Calculated properties

The point defect C(O) in monoclinic HfO2 (charge -1, spin 1/2, on the O site with 4 Hf at a mean 2.20 Å, about C1 symmetry, nucleus: O with 4 Hf at 2.13 to 2.27 Å, 2.66 Å from the atom with the most spin) was studied in r2SCAN on HSE06 geometries (remark: this charge is never the stable one), where its quadrupolar coupling constant χ of oxygen-17 equals -0.69 MHz and its N↑ − N↓ in the atom's Voronoi cell equals 0.026 electrons.
Within HSE06 hybrid DFT, H(i)-H(i) in alpha-Ge (minimum-energy configuration at every charge state) is found to have a change in defect formation energy at -1.5% volumetric strain under hydrostatic deformation, charge state 0 of 42 meV, a change in defect formation energy at +1.5% volumetric strain under hydrostatic deformation, charge state 0 of -41 meV, a change in defect formation energy at -2% biaxial strain in the (001) plane, most favorable orientation, charge state 0 of 76 meV, a change in defect formation energy at +2% biaxial strain in the (001) plane, most favorable orientation, charge state 0 of -71 meV, a ΔE_form (-1% strain, uniaxial stress ∥ [110], q = 0, most stable orientation) of 17 meV and a ΔE_form (+1% strain, uniaxial stress ∥ [110], q = 0, most stable orientation) of -19 meV.
The reaction H(g) + H* → H2(g) (abstraction by a radical) at a surface C atom on H-covered diamond(111) (0.88 nm² cell) was studied in RPBE//r2SCAN+rVV10 (remark: r2SCAN+rVV10 missed its lab check on barriers), where its transition-state energy relative to the adsorbed state equals 0.03 eV, its apparent activation energy (TS relative to the separated reactants) equals 0.09 eV, its E_a,rev (from adsorbed products) equals 0.42 eV and its E_a,overall incl. desorption (largest energy increase from any state to a later one) equals 0.09 eV.
Within r2SCAN meta-GGA, Lu2Ni2In (space group P4/mbm) (r2SCAN structure) is found to have a ⟨v_F⟩ of 4.76 ×10⁵ m/s.
An O atom (bonded to 1 Si at 1.60 Å and 1 Hf at 1.96 Å with an angle of 131°; 5.5 Å from the defect's centre; 0.6 Å into the amorphous SiO2 from the interface) at interstitial H (charge -1; 0.8 Å into the amorphous SiO2 from the interface) in a stack of layer of (001)-oriented m-HfO2 with an amorphous SiO2 underlayer was studied in PBEsol ΔSCF on HSE06 geometries (remark: atoms' shifts narrowly missed their lab check; one small model of the interface), where its O 1s core-level shift relative to the same atom in the defect-free structure equals -0.20 eV, its initial-state part of the defect-induced O 1s BE shift (same atom, with vs. without the defect) equals -0.22 eV and its final-state term of ΔE_B(O 1s) relative to the same atom in the defect-free model equals 0.02 eV.
Within transition-state theory on CCSD(T)//PBE0-D3(BJ), the gas-phase reaction SiMe3(NMe2) + HF → SiMe3F + HNMe2 (remark: not checked against measurements; the barrier from the reactants' complex may be much higher) is found to have a log10(k_obs/s⁻¹) under pseudo-first-order conditions, 100 Pa co-reactant, 200 °C of 0.1, a log10(k_obs/s⁻¹) under pseudo-first-order conditions, 100 Pa co-reactant, 300 °C of 0.4 and a log10(k_obs/s⁻¹) under pseudo-first-order conditions, 100 Pa co-reactant, 400 °C of 0.6.
Within HSE06 (relaxed in HSE06), interstitial Cl in amorphous Ga2O3 (at a site where it rests at charge -1 as a chloride ion, with Cl bonded to Ga at 2.38 Å, Ga at 2.54 Å, Fermi level at the conduction band minimum, against ½Cl2) (remark: a learned potential made the glass; not checked against measurements; one site in one model) is found to have an energy of formation for charge state -1 of -1.35 eV.
An O atom (bonded to 1 In and 2 Ga; 3.96 Å from the defect) at interstitial H (charge -1; as a hydroxyl; nearest metals Ga at 2.3 Å, Ga at 2.4 Å, Ga at 3.0 Å, Ga at 3.0 Å and Ga at 3.1 Å) in a-InGaZnO4 (low density, 5.53 g/cc) was studied in r2SCAN meta-GGA (remark: not checked against measurements; a learned potential made the glass; metals trap two of the electrons, and in HSE06 such forms are almost never as stable as charge +1; includes a lasting rearrangement of the glass; without the cell's charged background, about 0.2 eV higher per unit of positive charge; with the core hole its sign may differ), where its O 1s binding energy shift in the initial-state approximation, relative to the O mean in the pristine film equals 0.23 eV and its ΔE_B(O 1s, initial state) with respect to the same site in the defect-free cell equals 0.16 eV.
Within PBEsol on rescaled r2SCAN geometries, a freestanding 1.07-nm-thick (0001)-oriented thin film of Ru (space group P6_3/mmc) (slab of 5 atomic layers, ordered O adlayer (7.9 atoms/nm²) on the top surface) (remark: this method missed its lab check on elements' work functions) is found to have an average work function of the top and bottom surfaces of 5.42 eV.
A surface N atom (bonded to 2 H and Si, and to Hf of the adsorbate; donating an H bond to N; 0.1 Å above the adsorbate-free surface's top heavy atom) beside intact adsorbed Hf(OiPr)4 on NH2/NH-terminated β-Si3N4(0001) with 6.0 NH2 nm⁻² and 6.0 NH nm⁻² (surface coverage 0.67 nm⁻²) was studied in r2SCAN on r2SCAN+rVV10 geometries, where its ground-state Bader charge of N equals -1.64 e and its atoms-in-molecules (AIM) charge on N with the core vacancy present and its charge counted equals -1.46 e.
The point defect Ta(Ti) in rutile TiO2 was studied in DD-RSH-CAM, where its nearest-neighbour distance d_NN of Ta (neighbour: O), charge +1 equals 1.96 Å, its Ta dopant offset from the lattice site at q = +1 equals 0.00 Å, its nearest-neighbour distance d_NN of Ta (neighbour: O), charge 0 equals 1.95 Å and its Ta dopant offset from the lattice site at q = 0 equals 0.02 Å.
the product complex of the gas-phase ligand exchange WF6 + Al(N(CH3)2)3 → W(N(CH3)2)F5 + Al(N(CH3)2)2F (singlet spin state) was studied in PW6B95-D3(BJ)//ωB97X-D3(BJ) (remark: not checked against measurements), where its enthalpy relative to the separated reactants at 298 K equals -165.0 kJ/mol.
Within r2SCAN+rVV10, the removal of one surface atom as SiH4(g) on Si(110)-H surface with 3.2 nm⁻² of additional adsorbed H on top of one H per top Si atom (surface area of 1.25 nm² per cell) (remark: not checked against measurements; a rebuilt layer, which a real surface needn't reach; an upper bound) is found to have a lowest removal energy found among the sites, with any ligands supplied by the surface of 2.00 eV.
An O atom (bonded to 3 Al at 1.75 to 2.04 Å; 3.5 Å from the defect's centre; 3.3 Å into the amorphous Al2O3 from the interface) at interstitial H (charge -1; 2.0 Å into the amorphous Al2O3 from the interface) in a stack of amorphous ZrO2 on amorphous Al2O3 was studied in HSE06 ΔSCF (remark: atoms' shifts narrowly missed their lab check; one small model of the interface; includes a wider rearrangement of the stack; includes this model's interface dipole), where its O 1s BE shift (reference: mean peak position inside the amorphous ZrO2, defect absent) equals 0.45 eV.
Within ωB97M-V/SMD//B3LYP-D4 with no outer waters, the uncharged aqueous species [WO2F2(H2O)2] (distorted octahedron, spin multiplicity 1) is found to have a net atomic charge of tungsten from intrinsic atomic orbitals of 2.15 e, an average net charge per F ligand from IAO population analysis of -0.55 e, a ⟨q_IAO(O_oxo)⟩ of -0.68 e, a ⟨q_IAO⟩ of the H₂O ligands of 0.16 e and an intrinsic atomic orbital (IAO) charge of the most positive hydrogen of 0.445 e.
Within r2SCAN+rVV10, rutile TiO2 codoped with 1 Ga_Ti and 1 Ta_Ti per 16 f.u. (lowest arrangement found, stress-free, space group Fmmm) (remark: not checked against measurements) is found to have an O-projected weight of the valence band edge of 0.98 and a CBM Ti fraction of 0.95.